Crystal & Space group & lab value & Method & Result \\
\hline
monoclinic SnSb2O8H2 & C2/m, no. 12 & - & r2SCAN+rVV10 & volumetric mass density 5.94 g/cm^3; energy relative to the most stable decomposition products 40 meV per atom; E_coh per atom 4.27 eV/atom \\
rhombohedral Zn2Au2Ag3 & R-3m, no. 166 & - & r2SCAN & volumetric mass density 12.17 g/cm^3; energy relative to the most stable decomposition products 91 meV per atom; E_coh per atom 2.68 eV/atom; DOS at the Fermi level 0.24 per eV per atom \\
orthorhombic silver(I) sulfate & Fddd, no. 70 & density = 5.45 g/cm³ (orthorhombic, 302.4 K) & r2SCAN+rVV10 & volumetric mass density 5.53 g/cm^3; energy relative to the most stable decomposition products -33 meV per atom; E_coh per atom 3.99 eV/atom \\
triclinic Ta9HfO25 & P-1, no. 2 & - & r2SCAN & volumetric mass density 8.62 g/cm^3; energy relative to the most stable decomposition products 49 meV per atom; E_coh per atom 7.32 eV/atom; DOS at the Fermi level 0.22 per eV per atom \\